1. yellow TlI: G₀W₀@r2SCAN calculated direct–fundamental quasiparticle gap difference (G₀W₀, electron–hole interaction neglected) 0.00 eV
2. rhombohedral KNiAsO4 in R-3: r2SCAN+U density 3.81 g/cc
3. monoclinic Li3Fe2V3O8 in C2/m: r2SCAN+U calculated direct gap Eg^dir 1.14 eV
4. orthorhombic DyMg7 in Pmmn: PBE shear modulus 16 GPa, Young's modulus 42 GPa